Simulation summary

compound, symmetry, method, (ρλ)_max (worst transport axis) [×10⁻¹⁶ Ω m²]
Ni2RhZnC, P4/mmm, DFT (r2SCAN), 13.0
Zr2IrPt3Si4, P-4m2, DFT (r2SCAN), 74.7
MgZr6Bi, Amm2, DFT (r2SCAN), 36.3
MnRh3Pt, P2_1/m, DFT (r2SCAN), 16.9